DFT results

We ran r²SCAN+rVV10 on BaNi2Ge2 [#62] and found that its calculated E_gap is 0.0 eV.